Task: estimate the HSE06-D3(BJ) on r2SCAN+rVV10 geometries result for a parallel bilayer of CdI2-type CaBr2 in AbC CaB stacking (stacking notation starts at the bottom, capitals mark anions) (remark: not checked against measurements; sensitive to the layer spacing, which this method didn't relax).
Answer: total energy referenced to the AbC AbC stacking order 91.41 meV per unit cell

Task: estimate the transition-state theory on RPBE with PBEsol's prefactor result for a single Pd adatom at a type-A step edge (square microfacet) of Pt(111) (remark: the same calculation in r2SCAN+rVV10 missed its lab check on barriers; the prefactor is assumed, and may be tenfold off).
Answer: exchange rate per path for step descent at 25 °C 580 s⁻¹, exchange rate per path for step descent at 100 °C 48000 s⁻¹, exchange rate per path for step descent at 250 °C 7.5e+06 s⁻¹ and exchange rate per path for step descent at 400 °C 1.2e+08 s⁻¹

Task: estimate the rev-vdW-DF2 result for the band of the O-H stretch of OH bonded to Ga (one mode per cell) at the reacting site before the step O-H* + O-SiH3* → (O)2SiH2* + H2 (earlier: SiH3(NiPr2) binds at O-H and loses NiPr2 as HNiPr2) on amorphous InGaZnO4 with 6.9 OH per nm² (1.2 nm² cell) (remark: not checked against measurements; one small patch, and a learned potential made the glass).
Answer: IR intensity per cell with the field normal to the surface 3.3 km/mol

Q: What does r2SCAN+rVV10 give for a surface O atom (bonded to 2 H and Zn; donating an H bond to F, donating an H bond to O; 0.6 Å above the adsorbate-free surface's top heavy atom) beside reacted ClF3 (split into ClF2 (on O and Zn) and F (on Zn)) on hydroxylated wurtzite ZnO(0001), with 5.6 bridging OH per nm² (coverage 0.92 per nm²) (remark: the slab has an unscreened polarization field; other products may be lower)?
A: The shortest O–H bond length is 0.97 angstrom, the length of the longest oxygen–hydrogen bond is 1.00 angstrom, the interatomic distance between bonded O and Zn atoms is 2.04 angstrom, the H···F distance as donor D in D–H···F is 1.75 angstrom and the H···O distance as donor D in D–H···O is 1.64 angstrom.

Q: What does r2SCAN+rVV10 give for Zn0.67Mg0.33O with 2.08% cation-site Ce doping compensated by 2.08% cation-site vacancies in the layered-hexagonal (h-BN-type) phase, layers held planar (relaxed lattice parameters and positions (zero stress), one Zn30Mg16CeO48 SQS, no configurational averaging)?
A: The average effective coordination number of O is 4.5 and the mean bond length at O sites is 2.035 angstrom.

Task: estimate the harmonic transition-state theory on optB88-vdW//rev-vdW-DF2 result for the surface step SiCl2OC(CH3)(CHC(CH3)(O))* → acac* + SiCl2* on the Sc/Si-terminated ScSi(010) surface (axes c < a < b) (acac: acetylacetonate) (remark: the same calculation in rev-vdW-DF2 missed its lab check on barriers; the barrier may be too low, as DFT didn't follow the whole path).
Answer: log10 of the forward rate constant in s⁻¹ at 200 °C 4.9, log10 of the forward rate constant in s⁻¹ at 300 °C 6.5, log10 of the forward rate constant in s⁻¹ at 400 °C 7.6 and log10 of the backward rate constant in site⁻¹ s⁻¹ at 300 °C and unit coverages 1.0

Q: What does r2SCAN with HSE06 band edges give for a Ca-on-Al substitution in InAl3P4 in P-43m (ordered alloy, chemical potentials referenced to the elemental phases) (remark: not converged with the cell's size; not checked against measurements)?
A: The ΔHf (EF = E_VBM + Eg/2) is 0.69 eV and the thermodynamically stable charge state at EF = E_VBM + Eg/2 is -1 e.

Q: What does ωB97M-V//ωB97X-D3(BJ) give for the gas-phase dissociation CoCp(CO)(NMe3) → CoCp(NMe3) + CO (remark: not checked against measurements; a ground state's spin is unsure)?
A: The ΔE_diss(0 K) is 1.04 eV.

Q: What does DD-r2SCAN give for interstitial Ru in 4H-SiC in P63mc (net spin 1 μB at charge -1 and 0 μB at charge -2)?
A: The trap level Et − Ev (-1/-2) is 2.63 eV and the trap depth Ec − Et (-1/-2) is 0.87 eV.

Q: What does r2SCAN+rVV10 give for a wurtzite Al0.67Sc0.33N(0001) film sandwiched between Ti-terminated TiN(111) electrodes under short-circuit conditions (8 cation planes thick, ordered alloy with zigzag chains of the rarer cation, rock-salt TiN strained to fit the film, abrupt single-domain model, with Al in place of all the outermost cations at its top interface, polarized toward the top interface, at the interface that the polarization points away from) (remark: not checked against measurements; the electrode is strained by up to 5.6%)?
A: The number of contacts per unit area between film N and electrode Ti atoms is 25.3 per nm², the minimum distance between N in the film and Ti in the electrode is 2.22 angstrom, the average N(film)–Ti(electrode) contact distance is 2.30 angstrom, the number of contacts per unit area between film Al and electrode Ti atoms is 14.5 per nm², the minimum distance between Al in the film and Ti in the electrode is 2.63 angstrom and the average Al(film)–Ti(electrode) contact distance is 2.87 angstrom.

Q: What does transition-state theory on HSE06-D3(BJ)//r2SCAN+rVV10 give for the reaction O-InEt2* + H2O → O-InEt(OH)* + C2H6 (co-reactant's ligand exchange; following O-H* + InEt3 → O-InEt2* + C2H6; the grafted In is bonded to one O and one OH of the surface) on rutile SnO2(110), hydroxylated with 4.7 terminal OH/nm² and 4.7 bridging OH/nm² (1.29 nm² surface cell) (remark: r2SCAN+rVV10 missed its lab check on barriers; a higher saddle may lie on the way; sensitive to the slab's thickness)?
A: The log k (base 10, s⁻¹) referenced to the adsorbed state, T = 300 °C is 4.8 and the log k (base 10, s⁻¹) referenced to the adsorbed state, T = 400 °C is 6.0.

Task: estimate the harmonic transition-state theory on r2SCAN+rVV10//rev-vdW-DF2 result for *SiCl2SiCl3 decomposition to *SiCl3 + *SiCl2 over the Ni/Si-terminated (010) facet of NiSi (lattice constants b < a < c) (remark: the same calculation in rev-vdW-DF2 missed its lab check on barriers; the saddle has no imaginary mode on a rigid slab).
Answer: log10 of the forward rate constant in s⁻¹ at 200 °C 8.2, log10 of the forward rate constant in s⁻¹ at 300 °C 9.0, log10 of the forward rate constant in s⁻¹ at 400 °C 9.5 and log10 of the backward rate constant in site⁻¹ s⁻¹ at 300 °C and unit coverages -0.6

Task: estimate the r2SCAN ΔSCF result for an O atom (neighbours In at 2.14 Å (which has 5 O), In at 2.21 Å (5 O), In at 2.27 Å (5 O), In at 2.31 Å (6 O)) in indium gallium oxide (amorphous, 3 In per 1 Ga) (pristine structure from quench run 6) (remark: not checked against measurements; a learned potential made the glass).
Answer: O 1s core-level shift (CLS) from the mean O binding energy in the pristine film -0.12 eV

Task: estimate the RPBE + harmonic transition-state theory on rescaled r2SCAN geometries and vibrations result for Cl_i migration in V2AlC (vanadium aluminum carbide) in P63/mmc (direction of highest diffusivity, in the (001) plane, exposed to Cl2 at 1 bar, treated as a dilute solid solution with no compound precipitation) (remark: not checked against measurements; one saddle of the network is mostly a move of host atoms, with an assumed prefactor).
Answer: log10 permeability in atoms/(m·s) at 100 °C -52.2, log10 permeability in atoms/(m·s) at 400 °C -21.3 and log10 permeability in atoms/(m·s) at 800 °C -6.8

Task: estimate the RPBE result for interstitial F at the coincidence interface of Al3Sc(111) with N-terminated WC-type TaN(0001) (1 solute per 0.87 nm², 1:4 surface unit cell match, twist angle 0°, TaN strain -1.6% and -1.6%) (remark: the same calculation in r2SCAN missed its lab check; an idealized interface, with no sites tried inside the TaN; the fracture surfaces are metastable; the conductor would break within itself first).
Answer: Rice-Wang ΔW_sep per solute, solute retained on the cleaved Al3Sc surface (< 0 embrittling) -1.61 eV

Q: What does rev-vdW-DF2//r2SCAN+rVV10 give for Zr(NEtMe)4 adsorbed on chlorinated rutile TiO2(110), with 2.6 terminal Cl and 2.6 bridging Cl per nm² (undissociated, 0.44 molecules/nm²) (remark: not checked against measurements; the gap nearly closes, so it's sensitive to the cell and method; depends on the slab's thickness)?
A: The E_ads (negative for stable adsorption) is -1.42 eV.

Q: What does G0W0@ωB97X-D3(BJ)//ωB97X-D3(BJ) give for gaseous AsMe2(NHtBu) (name: (tert-butylamino)dimethylarsine)?
A: The binding energy of occupied level 7 counted down from the HOMO, degenerate levels counted once is 14.1 eV, the binding energy of occupied level 8 counted down from the HOMO, degenerate levels counted once is 14.5 eV, the binding energy of occupied level 9 counted down from the HOMO, degenerate levels counted once is 15.2 eV, the binding energy of occupied level 10 counted down from the HOMO, degenerate levels counted once is 16.0 eV, the binding energy of occupied level 11 counted down from the HOMO, degenerate levels counted once is 17.7 eV and the binding energy of occupied level 12 counted down from the HOMO, degenerate levels counted once is 18.5 eV.

Task: estimate the rev-vdW-DF2 on r2SCAN+rVV10 geometries result for one Kr atom in ZrSiO4 (amorphous) (lowest-energy interstitial site of one cell, centre 2.37 Å from the nearest pristine host atom, shortest contact with the host Kr···O 2.79 Å) (remark: not checked against measurements; a learned potential made the glass).
Answer: insertion energy (from the gas phase, negative when bound) 0.71 eV

Task: estimate the RPBE on r2SCAN+rVV10 geometries result for one Ga atom on free-standing monolayer 1H-MoTe2 with one Mo vacancy (remark: the same calculation in r2SCAN+rVV10 missed its lab check).
Answer: Eb at the lowest-energy site, relative to the free atom (positive = bound) 3.02 eV and energy at the most stable site relative to an adatom on the pristine sheet -2.26 eV

Q: What does optB88-vdW//rev-vdW-DF2 give for the reaction Al(CH2CHCH2)(N(CH3)2)* → Al(N(CH3)2)* + CH2CHCH2* on Al-terminated Ni2Al3(10-11) (remark: this method puts whole depositions too far uphill)?
A: The ΔE_rxn (species adsorbed separately) is 0.07 eV.

Q: What does rev-vdW-DF2 give for SiH2Cl2 on the Si-terminated (110) surface of Mo3Si precovered with 7.4 Br/nm² (surface cell area 1.35 nm²)?
A: The r(Cl–Si) within the adsorbate is 2.06 angstrom and the r(Si–H) within the adsorbate is 1.48 angstrom.

Q: What does RPBE//rev-vdW-DF2 give for c-CCCHCH(O)CH/Ir(100) (remark: the same calculation in rev-vdW-DF2 missed its lab check)?
A: The E_f [H2O(g)/CH4(g)/H2(g) reference] is 7.65 eV.

Q: What does BEEF-vdW + harmonic transition-state theory on rescaled rev-vdW-DF2 geometries and vibrations give for inward diffusion of Cl at the Ru(0001) surface (1.7 Cl atoms/nm², from its most stable site on the surface to that 2.15 to 4.3 Å deep) (remark: not checked against measurements; rough, as the saddle is mainly a motion of other atoms; the saddle leads to a state with a displaced host atom)?
A: The log10 k (k in s⁻¹) at 200 °C is -82.9, the log10 k (k in s⁻¹) at 300 °C is -66.4 and the log10 k (k in s⁻¹) at 400 °C is -54.7.

Task: estimate the r2SCAN result for a Ga atom (with a share of the trapped electrons; neighbours O at 1.90, 1.94 and 1.99 Å; nearest metal Zn at 2.68 Å; 1.66 Å from the defect) at an O vacancy holding one H (charge -1; as H on metal; the missing O was bonded to 1 In, 1 Ga and 2 Zn; nearest metals Zn at 1.6 Å, Ga at 1.7 Å, Zn at 2.0 Å, In at 2.6 Å and Zn at 3.2 Å) in a-In–Ga–Zn–O with cation ratio In:Ga:Zn = 4:2:3 (remark: a learned potential made the glass; it may ionize in a larger cell; metals trap two of the electrons, and in HSE06 such forms are almost never as stable as charge +1).
Answer: additional s electron count in the atom's sphere compared with its defect-free value 0.15

Q: What does transition-state theory on RPBE//r2SCAN+rVV10 give for the reaction BH3(g) → BH2* + H* (dissociative adsorption; BH2 goes to the Ge atom and H to the Sn atom) at neighbouring atoms of two dimers in one row (bare Ge and bare Sn) on clean Ge(001)-(2×1) surface (2.56 nm² surface cell) (remark: r2SCAN+rVV10 missed its lab check on barriers)?
A: The log10(rate/s⁻¹) per free site from the gas at 1 Torr, 300 °C is 2.0, the log10(rate/s⁻¹) per free site from the gas at 1 Torr, 400 °C is 2.1, the log10(rate/s⁻¹) per free site from the gas at 1 Torr, 500 °C is 2.2, the log k (base 10, s⁻¹) referenced to the adsorbed state, T = 300 °C is 5.8, the log k (base 10, s⁻¹) referenced to the adsorbed state, T = 400 °C is 6.9 and the log k (base 10, s⁻¹) referenced to the adsorbed state, T = 500 °C is 7.7.

Task: estimate the r2SCAN+rVV10//rev-vdW-DF2 result for H2O2* + O* → OOH* + OH* on Mo(110) predosed to 10.7 O per nm² (surface cell area 1.12 nm²) (remark: not checked against measurements; an adsorbed state may be short-lived; a bond is so stretched that an adsorbate may be little more than its pieces; a pose with a barely broken bond is lower; includes a transfer of charge that depends on the cell, and is probably overstated; the layer has a lower arrangement that the search missed).
Answer: ΔE_rxn (species adsorbed separately) -0.62 eV

Q: What does HSE06-D3(BJ)//r2SCAN+rVV10 give for the reaction Pd(CH3CN)* + CH3CN(g) → Pd(CH3CN)2* at a top Pd atom (originally bonded to 4 Cl) on α-PdCl2(110) (1.55 nm² cell) (remark: not checked against measurements; a state may be metastable)?
A: The energy change on ligand uptake is -0.57 eV.

Task: estimate the ωB97M-V//ωB97X-D3(BJ) result for the gas-phase oxidative addition Mo(EtCp)2 + Si2H6 → Mo(EtCp)2(SiH3)2.
Answer: κ_Eckart at 100 °C for the highest TS on the triplet path 1, κ_Eckart at 200 °C for the highest TS on the triplet path 1, κ_Eckart at 300 °C for the highest TS on the triplet path 1 and κ_Eckart at 400 °C for the highest TS on the triplet path 1

Task: estimate the r2SCAN result for one additional Br atom incorporated in an amorphous WSi2 matrix (in one cell, at the highest saddle of the easiest endless path, with nearby atoms Si 2.40, W 2.48, Si 2.50, Si 2.57, Si 2.72 Å away, without zero-point energy) (remark: not checked against measurements; for H in metallic glasses such barriers are mostly above the measured ones; a learned potential made the glass).
Answer: energy barrier to permeation per permeating atom measured from gas-phase Br2 5.03 eV

Task: estimate the HSE06 result for Ti on Hf's site next to interstitial O in HfO2 in Pca21 (charge -1, spin 1/2, about C1 symmetry, nucleus: Hf with 7 O at 2.06 to 2.23 Å, 2.06 Å from the atom with the most spin) (remark: this charge is never the stable one; the electron may be partly the host's own).
Answer: Voronoi spin population of the atom -0.009 electrons, site-projected net spin of p character (PAW sphere) -0.001 electrons and d-projected spin magnetization within the atom's PAW sphere -0.010 electrons

Task: estimate the r2SCAN+rVV10 result for La-substituted m-phase Hf0.25Zr0.75O2 (P21/c) with a La cation fraction of 6.25% and a compensating O-vacancy fraction of 1.56% (relaxed lattice parameters and positions (zero stress), one Zr23Hf7La2O63 SQS, no configurational averaging).
Answer: monoclinic angle 98.5 degrees and average volume per cation 35.33 Å³

Q: What does r2SCAN+rVV10 give for the reaction O-H* + ZnMe2 → O-ZnMe* + CH4 (first ligand exchange) on hydroxylated α-cristobalite SiO2(101) (single silanols, 4.9 OH/nm²) (1.63 nm² supercell)?
A: The TS bond length of the new H-C bond is 1.42 angstrom, the TS bond length of the new Zn-O bond is 2.22 angstrom, the TS bond length of the scissile O-H bond is 1.23 angstrom, the TS bond length of the scissile Zn-C bond is 2.11 angstrom and the lower limit of the transition-state imaginary vibrational frequency is 1112 cm^-1.